Within harmonic transition-state theory on RPBE//rev-vdW-DF2, O2(ads) → 2 O(ads) on Rh(111) with 6.0 preadsorbed Cl atoms per nm² (supercell area of 1.01 nm²) (remark: any barrier to entering the layer is left out) is found to have a log10 of the reactive uptake coefficient at 300 °C, excluding site blocking by the layer of -3.0.